DFT results

According to LDA, SnGaSbS$_{4}$ (I$\bar{4}$m2) has a DOS near E$_{F}$ (about ±0.2 eV) of 0.245 states/eV per atom.
At the PBE level, TaRuC2 (P4/mmm) shows a DOS near E$_{F}$ (about ±0.2 eV) of 0.712 states/eV per atom, an average Fermi velocity of 2.639 10⁵ m/s, a spin polarisation of the electronic states near the Fermi level of -18.12 %, a Hill-averaged shear modulus G$_{H}$ of 115.8 GPa, a Young's modulus (Voigt–Reuss–Hill average) of 309.3 GPa and an elastic tensor component C$_{11}$ of 472.7 GPa.
At the WC level, zirconium iron palladium silicide (ZrFePdSi$_{2}$) (I$\bar{4}$m2) shows a DOS near E$_{F}$ (about ±0.2 eV) of 0.551 states/eV per atom.
According to WC, Mg$_{4}$As$_{2}$Se (P4/mmm) has a DOS near E$_{F}$ (about ±0.2 eV) of 0.412 states/eV per atom.